Computed values

Calculations on cobalt aluminide (110) on an yttrium fluoride (111) (β-YF3 type) substrate with r2SCAN+rVV10 with HSE06 band edges yield an electron barrier of 3.77 eV.